crystal & symmetry & system & functional & remark & result \\
\hline
amorphous In-Ga-Zn oxide (In:Ga:Zn = 10:1:1) & - & In atom (bonded to 5 O at 2.09 to 2.20 Å), defect-free, quenched sample 6 & HSE06 on r2SCAN geometries & such values missed their lab check, which had only other elements; a learned potential made the glass & C_Q(¹¹⁵In) 281 MHz \\
otherwise hydrogen-terminated Si(111) surface & - & band of the bend of SiH bonded to three Si (2 modes per cell) at the reacting site after the step GeH4(g) → GeH3* + H* (at two neighbouring top atoms (bare Si and bare Si)), cell area 1.2 nm² & r2SCAN+rVV10 & not checked against measurements; the product may have lower forms & per-cell infrared absorption intensity for light polarized normal to the surface 0.1 km/mol \\
O abstraction from HCOOH* forming CHOH* and O* on Ir(111) functionalized with 3.1 acac per nm² & - & 1.61 nm² cell, acac: acetylacetonate & r2SCAN+rVV10//rev-vdW-DF2 & the same calculation in rev-vdW-DF2 missed its lab check on clean surfaces' barriers; the layer has a lower arrangement that the search missed; counts from the reactant's rearranged layer; the top may be too high, as its layer is in a higher form than the reactant's; the search may have missed a lower arrangement of the layer & apparent activation energy relative to the gas-phase reactant 0.82 eV \\
thermal ALD of Ti5Si3 on Si/Ti-terminated Ti5Si3(0001) from Ti(N(CH3)2)2Cl2, then Si2H6 & - & doses: 10 Pa for 2 s then 100 Pa for 10 s, with 5 s purges & a mean-field microkinetic model on optB88-vdW//rev-vdW-DF2 (worse than guessing on published processes) & this model missed its lab check; growth from the precursor alone may be false; the model has no sink for the precursor's carbon, so any that stays limits growth; no growth of Ti5Si3; that may be false, as this functional puts deposition too far uphill & net Si GPC at 200 °C 0.12 atoms/nm²; net Ti GPC at 200 °C 0.062 atoms/nm² \\
(0001) Al$_{0.25}$Ga$_{0.75}$N capped with Al$_2$O$_3$ & - & Al atom (bonded to 3 N at 1.87 to 1.93 Å; 1.9 Å from the defect's centre; 3.5 Å into the Al0.25Ga0.75N from the interface at the Ga face (0001) of Al0.25Ga0.75N) at an N vacancy (charge 0; spin moment 1 μB; 4.0 Å into the Al0.25Ga0.75N from the interface at the Ga face (0001) of Al0.25Ga0.75N) in a stack & HSE06 ΔSCF & atoms' shifts narrowly missed their lab check; one small model of the interface; the glass has partly ordered; the mean of any spin-split line; includes a move of the unpaired electrons, which photoemission may not show; the frozen core made Al's shifts 12% off in test molecules & shift in the aluminum 2p core-electron binding energy from its mean inside the pristine Al$_{0.25}$Ga$_{0.75}$N 0.12 eV \\
reaction AlCpCl* → Al(Cp)* + Cl* on Al/Cu-terminated θ-CuAl2(101) & - & - & RPBE//rev-vdW-DF2 & this method puts whole depositions too far uphill & surface reaction energy ΔE, each adsorbate in its own cell -0.20 eV \\
gallium mononitride (GaN) & P6$_3$mc, no. 186 & recoiling Ga atom, wurtzite, PKA bonded to 4 N, 192-atom supercell at 0 K, recoil along [-0.52 1 -0.48 0.13], 41° from the nearest bond direction, impact parameter 0.5 Å to the Ga atom 3.2 Å ahead, single trajectory at 46.9 eV recoil energy & r2SCAN & not checked against measurements & stored defect energy after relaxation 15.82 eV \\
CoCp2 adsorbed on Co/Si-terminated CoSi(100) precovered with 10.2 H per nm² & - & surface cell area 1.56 nm² & rev-vdW-DF2 & this method missed its lab check on clean surfaces; includes a transfer of charge that depends on the cell, and is probably overstated; it binds differently on the clean surface & weakening of adsorption relative to the clean surface (positive if weaker) 0.18 eV \\
wurtzite ZnO & P63mc & B on O's site, charge +3, B relaxed off the site, like an interstitial beside a vacancy & r2SCAN & - & distance of the boron atom from its nominal lattice position 2.61 Å \\
monoclinic ZrO2 & P21/c & C on O's site next to Sc on Zr's site, charge 0, spin 1/2, on the O site with 3 Zr at a mean 2.09 Å, about C1 symmetry, nucleus: Zr with 6 O at 2.04 to 2.34 Å and 1 C at 2.41 Å, 2.41 Å from the atom with the most spin & HSE06 & this charge is never the stable one & quadrupole interaction constant eQV_zz/h for zirconium-91 -29.2 MHz; EFG asymmetry parameter η 0.84; site spin magnetisation (Voronoi-cell integration) 0.036 electrons; net s-electron spin within the atom's projector augmented-wave sphere 0.005 electrons; net p-electron spin within the atom's projector augmented-wave sphere 0.001 electrons; d-orbital spin population in the atom's PAW sphere 0.021 electrons \\
a-InGaZnO (In:Ga:Zn = 4:1:1) & - & O atom (neighbours In at 2.14 Å (which has 6 O), In at 2.18 Å (6 O), In at 2.24 Å (5 O), In at 2.40 Å (5 O)), no defects, quench no. 7, restructured to lower energy, spectral broadening 1 eV, energy calibration based on the experimental peak position of ZnO & r2SCAN with half a core hole & not checked against measurements; a learned potential made the glass & O K-edge σ$_{abs}$ at peak 1 of 3 1.37 Mb; O K-edge XANES peak height (absolute cross section, 2nd of 3 peaks) 0.77 Mb; O K-edge NEXAFS cross section at the 3rd of 3 maxima 1.19 Mb \\
reaction [CH3][N]1[SiH2]2[N]([CH3])[C]12[CH3]* → [CH3][N]1[SiH]2[N]([CH3])[C]12[CH3]* + H* on Ni/Si-terminated NiSi(010) (axes b < a < c) & - & - & harmonic transition-state theory on rev-vdW-DF2 & this method missed its lab check on barriers; a bond is so stretched that an adsorbate may be little more than its pieces & decadic logarithm of the forward rate coefficient in s⁻¹ at 200 °C 11.5; decadic logarithm of the forward rate coefficient in s⁻¹ at 300 °C 11.8; decadic logarithm of the forward rate coefficient in s⁻¹ at 400 °C 12.1 \\
second intermediate in the aqueous cleavage of the Si-O bond of SiF3-OHf(OH)3 (a cluster model of a silicate of Hf) by H3PO4 & - & 3 further explicit waters, etchant at 1 mol/L, associative path; at this point: adduct & ωB97M-V/SMD//B3LYP-D4 & - & Wiberg index of the scissile Si–O bond to the leaving group 0.51; IAO atomic charge at the Si centre 2.03 e; IAO-derived partial atomic charge on the O being displaced -0.83 e \\
substrate-free ultrathin film of anatase-type TiO$_2$ (parent space group I41/amd, (110) orientation, 12 cation layers) & - & HF adsorbed on both faces, 1 per 25 Å² on each & HSE06 on r2SCAN+rVV10 geometries & not checked against measurements; sensitive to the arrangement of H; the k-mesh can miss a band edge & average ionization potential of the two surfaces 9.95 eV; E$_{vac}$ − E$_{CBM}$ averaged over both faces 6.06 eV; theoretical electronic band gap (counting any surface states) 3.89 eV \\
a single Ni adatom at an A step (with a square microfacet) of Au(111) & - & - & RPBE & - & ΔE(terrace → step foot) -0.706 eV \\
wurtzite AlN & P63mc & Mg on Al's site next to Y on Al's site, charge 0, spin 1/2, about Cs symmetry, nucleus: N with 3 Al at 1.84 to 1.86 Å and 1 Mg at 1.98 Å, 3.09 Å from the atom with the most spin, mean of 2 alike & DD-PBE0 on HSE06 geometries & - & ¹⁴N isotropic hyperfine coupling constant 1.19 MHz; nitrogen-14 anisotropic hyperfine parameter (A∥ − a)/2 1.70 MHz; C$_Q$(¹⁴N) -0.54 MHz; site spin magnetisation (Voronoi-cell integration) 0.030 electrons \\